1. Cl in place of one Mo atom in the top plane of the Mo(100) surface, Cl relaxes off the site: r2SCAN+rVV10 on rescaled rev-vdW-DF2 geometries (remark: the same calculation in rev-vdW-DF2 missed its lab check on pure metals; run without spin, though it may be magnetic; metastable, as the impurity lies lower away from the site) substitution energy (Cl taken from gaseous HCl minus ½ H2, Mo returned to solid Mo) -1.15 eV, segregation energy (from the like site 4.6 Å deep, negative if this site is favored) -5.63 eV
2. single Ti dopant replacing a host atom 1.2 Å under the Rh(110) surface: RPBE on rescaled rev-vdW-DF2 geometries (remark: the same calculation in rev-vdW-DF2 missed its lab check on pure metals) substitution energy (Ti taken from solid Ti, Rh returned to solid Rh) -2.56 eV, segregation energy (from the like site 5.2 Å deep, negative if this site is favored) -0.13 eV
3. NiAl(100) slab with one As atom substituted at the Ni site 4.3 Å below its Al-terminated surface: r2SCAN+rVV10 on rescaled rev-vdW-DF2 geometries (remark: the same calculation in rev-vdW-DF2 missed its lab check on pure metals; the clean slab may be magnetic) substitution energy (As taken from gaseous AsH3 minus 3/2 H2, Ni returned to ferromagnetic solid Ni) 2.35 eV
4. single C dopant replacing a host atom 0.7 Å under the Ru(10-10) surface, C moves off-site on relaxation: rev-vdW-DF2 (remark: this method missed its lab check on pure metals) substitution energy (C taken from gaseous CH4 minus 2 H2, Ru returned to solid Ru) 2.88 eV, segregation energy (from the like site 4.6 Å deep, negative if this site is favored) -1.68 eV
5. one carbon atom incorporated on the tungsten sublattice of tetragonal WSi2 at 5.1 Å below the silicon-terminated (112) face, C moves off-site on relaxation: RPBE on rescaled rev-vdW-DF2 geometries (remark: the same calculation in rev-vdW-DF2 missed its lab check on pure metals; metastable, as a structure with a displaced host atom lies lower) substitution energy (C taken from gaseous CH4 minus 2 H2, W returned to solid W) 6.61 eV
6. Nb in place of one Si atom 0.5 Å below the Si-terminated tetragonal MoSi2(112) surface, Nb relaxes off the site: BEEF-vdW on rescaled rev-vdW-DF2 geometries (remark: the same calculation in rev-vdW-DF2 missed its lab check on pure metals) substitution energy (Nb taken from solid Nb, Si returned to solid Si) 0.95 eV, segregation energy (from the like site 4.4 Å deep, negative if this site is favored) -0.65 eV
7. one Cu atom filling a single Ni vacancy 0.5 Å beneath the Ni/Si-terminated (111) facet of NiSi, indices refer to a cell with b < a < c: rev-vdW-DF2 (remark: this method missed its lab check on pure metals) substitution energy (Cu taken from solid Cu, Ni returned to ferromagnetic solid Ni) 0.70 eV, segregation energy (from the like site 4.0 Å deep, negative if this site is favored) -0.55 eV
8. CoSi2(111) slab with one C atom substituted at the Co site 0.7 Å below its Si-terminated surface: RPBE on rescaled rev-vdW-DF2 geometries (remark: the same calculation in rev-vdW-DF2 missed its lab check on pure metals; the thin clean slab is slightly more stable with its upper planes slid) substitution energy (C taken from gaseous CH4 minus 2 H2, Co returned to ferromagnetic solid Co) 4.31 eV, segregation energy (from the like site 3.8 Å deep, negative if this site is favored) -0.27 eV
9. NbSi2(10-12) slab with one As atom substituted at the Nb site 3.3 Å below its Si-terminated surface: BEEF-vdW on rescaled rev-vdW-DF2 geometries (remark: the same calculation in rev-vdW-DF2 missed its lab check on pure metals; metastable, as a structure with a displaced host atom lies lower) substitution energy (As taken from gaseous AsH3 minus 3/2 H2, Nb returned to solid Nb) 3.36 eV
10. one F atom filling a single Al vacancy 2.1 Å beneath the Al/Ru-terminated (110) facet of RuAl: rev-vdW-DF2 (remark: this method missed its lab check on pure metals) substitution energy (F taken from gaseous HF minus ½ H2, Al returned to solid Al) 5.40 eV, segregation energy (from the like site 4.2 Å deep, negative if this site is favored) -0.26 eV
11. one Ru atom replacing one Al atom 5.4 Å under the Al-terminated (110) face of Al3Ti: rev-vdW-DF2 (remark: this method missed its lab check on pure metals) substitution energy (Ru taken from solid Ru, Al returned to solid Al) 0.35 eV
12. As_Si defect 4.4 Å beneath the Co/Si-terminated (100) surface of CoSi: RPBE on rescaled rev-vdW-DF2 geometries (remark: the same calculation in rev-vdW-DF2 missed its lab check on pure metals; the clean slab may be magnetic) substitution energy (As taken from gaseous AsH3 minus 3/2 H2, Si returned to solid Si) 1.09 eV
13. one S atom replacing one Si atom 3.1 Å under the Si-terminated (011) face of PtSi, indices refer to a cell with b < a < c: BEEF-vdW on rescaled rev-vdW-DF2 geometries (remark: the same calculation in rev-vdW-DF2 missed its lab check on pure metals) substitution energy (S taken from gaseous H2S minus H2, Si returned to solid Si) 2.14 eV, segregation energy (from the like site 5.1 Å deep, negative if this site is favored) 0.28 eV
14. one Mo atom replacing one Si atom 5.3 Å under the Si-terminated (021) face of ZrSi2, axes c < a < b, Mo relaxes off the site: BEEF-vdW on rescaled rev-vdW-DF2 geometries (remark: the same calculation in rev-vdW-DF2 missed its lab check on pure metals) substitution energy (Mo taken from solid Mo, Si returned to solid Si) 2.65 eV
15. Si substituted at the Ru position in non-crystalline Ru37Ta37N26, averaged over the different sites: PBEsol on r2SCAN geometries (remark: not checked against measurements; a learned potential made the glass; only 2 sites gave a value) substitution energy (against bulk Si and bulk Ru) -0.59 eV
16. one Sn atom filling a single Al vacancy 4.1 Å beneath the Al/Co-terminated (110) facet of CoAl: RPBE on rescaled rev-vdW-DF2 geometries (remark: the same calculation in rev-vdW-DF2 missed its lab check on pure metals) substitution energy (Sn taken from solid α-Sn, Al returned to solid Al) 1.96 eV